- MgGeO3 [C2/m], +1% biaxial strain in the (001) plane: revPBE+D3(BJ) electron band mass 0.36 m0
- Ga3B2As4Sb [R3m, rhombohedral], ε_biax = -1% in the (0001) plane: PET-OMAD-S (machine-learned potential) atomic volume 19.5 A^3/atom